formula; space group; case; theory; remark; result
WSi2; I4/mmm; randomly placed B atoms on Si sites, 3.2 per 100 lattice sites, or 5% of the Si sites, atoms at rest, averaged over directions; r²SCAN + Kubo-Greenwood on PBEsol geometries; "not checked against measurements; the extrapolation to zero broadening is over 20% unsure; the host has few or slow carriers, so it may be off severalfold"; "residual (zero-temperature) resistivity 9.3 uOhm cm; specific residual resistivity of the defects ρ0/c 2.9 μΩ cm per % of sites"
the aqueous equilibrium [Ga(H2O)6]³⁺ + SO3²⁻ ⇌ [Ga(SO3)(H2O)5]⁺ + H2O; -; ligand, in any protonation state: sulfite; ωB97M-V/SMD//B3LYP-D4 with 12 explicit outer waters; "this method missed its lab check; the method's mean absolute error on like measurements is 1.8 log units"; "log10 of the stability constant at 25 °C 9.3; standard reaction Gibbs energy at 25 °C -53.3 kJ mol⁻¹"
cubic germanium; No. 227; hydrostatic tensile loading; r2SCAN; -; "energy change ΔE from the unstrained state at 0.8% average linear strain 3.0 meV atom⁻¹; energy change ΔE from the unstrained state at 2% average linear strain 17.2 meV atom⁻¹; energy change ΔE from the unstrained state at 4% average linear strain 63.7 meV atom⁻¹; energy change ΔE from the unstrained state at 6% average linear strain 132.9 meV atom⁻¹; energy change ΔE from the unstrained state at 8% average linear strain 219.8 meV atom⁻¹; energy change ΔE from the unstrained state at 10% average linear strain 320.2 meV atom⁻¹"
CH2CHC_ads on rhodium (211); -; -; rev-vdW-DF2; -; "q_Bader(ads) -0.38 e; work function change upon adsorption at one adsorbate per 1.07 nm² -0.34 eV; highest harmonic vibrational frequency of the adsorbate 3087 1/cm"
wurtzite gallium nitride; No. 186; H(i) defect, total magnetic moment 1 μB for q = 0 and 0 μB for q = -1; r²SCAN + one-dimensional multiphonon theory with HSE06 coupling; "one charge is never the lowest (negative U); such values missed their lab check badly, and real capture can be far faster"; direct multiphonon-emission cross section for conduction-band electron capture at 300 K, q = 0 5.7e-14 cm²
substitutional F on the O site in amorphous In-Zn-O (In:Zn = 1:5); -; site: O, original bonds: Zn 1.94/1.94/1.96/1.96 Å, Fermi level: CBM, reference states: ½F2 and ½O2; r2SCAN; "a learned potential made the glass; not checked against measurements; one site in one model; in a larger cell the conduction band may take its electrons; includes a lasting rearrangement of the glass"; E_form, charge state -1 0.81 eV
W(CO)6 adsorbed on bare W(110); -; coverage 0.88 per nm², reacted: split into WC5O5 (on W) and CO (on W), 1 W-C bond opened; r²SCAN+rVV10; "this method missed its lab check; other products may be lower"; adsorption energy with surface reaction, referenced to the gas-phase molecule (exothermic negative) -5.89 eV
monoclinic hafnium oxide; -; (N(i) + Sn(Hf)) complex, charge +3, C1 symmetry, local vibrational mode: the highest of 2; HSE06 at r²SCAN's lattice; "its lab check passed, but had no case like this; the structure may be metastable in r2SCAN"; vibrational wavenumber in the harmonic approximation using a cell with 96 sites and a single k point 1102 1/cm
gaseous Ti(OEt)⁺; -; triplet, cation of: ethoxotitanium; ωB97M-V//ωB97X-D3(BJ); the singlet is spin-contaminated, so the true gap is probably about twice this; S–T gap E_singlet − E_triplet (without ZPVE) 0.35 eV
non-crystalline SiO2 with 4.1 surface OH groups per square nanometer; -; "reaction O-H* + MoOF4 → O-MoOF3* + HF at a full inhibitor layer of (dimethylamino)trimethylsilane (bound by SiMe3(NMe2) + H* → SiC3H9* + C2H7N; 2.8 per nm²), slab cell with a surface area of 1.45 nm²"; ωB97M-V//r²SCAN+rVV10; "not checked against measurements; an unconfirmed saddle; one patch of a glass that a learned potential made; the slab has a lower form"; "transition-state level, with the zero of energy at the separated reactants 0.94 eV; transition-state energy relative to the adsorbed state 1.44 eV; shift of the transition-state energy by the inhibitor, inhibited less uninhibited surface, each at its best site 1.37 eV"
(111) surface of diamond covered with hydrogen except at the reaction site; -; reaction H(g) + Cl* → HCl(g) (abstraction by a radical) at a surface C atom, H on an adjacent C, 0.88 nm² surface cell; HSE06-D3(BJ)//r²SCAN+rVV10; "r2SCAN+rVV10 missed its lab check on barriers; no saddle was found"; ΔE‡_overall, largest rise from any state to a subsequent one, desorption step included 0.19 eV
interstitial H near the a-Al2O3/a-SiO2 interface; -; site in a-Al2O3 at 2.5 Å from interface no. 2, bound to 1 O in the +1 state and to 2 Al in the -1 state; HISS; "one site in one model; a metastable level in HSE06; its depth differs with its charge; the same calculation in HSE06 missed its lab check"; defect level (+1/0) above EV of a-Al2O3 5.98 eV
one In atom on suspended single-layer 1H-MoTe2 containing one Mo vacancy; -; -; RPBE on r²SCAN+rVV10 geometries; "not checked against measurements; assumes that the spin changes freely; leaving the opening costs more"; penetration barrier through the sheet from the most stable site 1.25 eV
ZnInGaO4; R3m; B on In's site, ordered model, neutral, B relaxed off the site, like an interstitial beside a vacancy, 1e20 defects/cm³, averaged over directions; r²SCAN + T-matrix and Boltzmann transport; "this method missed its lab check; the real, disordered material conducts heat much less well"; "200 K lattice thermal conductivity 26.2 W/m·K; 400 K lattice thermal conductivity 13.1 W/m·K; 600 K lattice thermal conductivity 8.95 W/m·K"
Al vacancy on Al-terminated θ-CuAl2(211); -; without reconstruction, thermodynamically most stable termination; RPBE + transition-state theory with r²SCAN vibrations; "the same calculation in r2SCAN missed its lab check on pure metals' adatoms; this ideal face wouldn't be stable in equilibrium"; "log10 of the defect diffusion coefficient along [-111] in cm²/s at 300 °C -5.3; log10 of the mass-transfer surface diffusivity δs·Ds in cm^3/s along [-111] at 100 °C, stoichiometric composition -19.9; log10 of the mass-transfer surface diffusivity δs·Ds in cm^3/s along [-111] at 300 °C, stoichiometric composition -16.3; log10 of the mass-transfer surface diffusivity δs·Ds in cm^3/s along [-111] at 400 °C, stoichiometric composition -15.3"
sublimation 1/3 Cu3(C5HF6N2)3(s) → CuC5F6HN2(g) (C5HF6N2 has SMILES FC(F)(F)c1cc(C(F)(F)F)[n-]n1); -; crystal of discrete molecules packed in P-1, 2 f.u. in the primitive cell; PBE0-D4//rev-vdW-DF2; the same calculation in rev-vdW-DF2 missed its lab check on differences between like compounds; "vibrationless sublimation energy Δ_subE at 0 K 295.6 kJ mol⁻¹; ΔH_subl at T = 298 K 287.2 kJ mol⁻¹"